Simulation summary

SevenNet-0 (machine-learned potential) predicts that In2AlGaSe6 [P-6m2] has an enthalpy of formation of -0.50 eV per atom. rev-vdW-DF2 gives a nanosheet of ZnSiS<sub>3</sub> an enthalpy of formation of -0.48 eV per atom.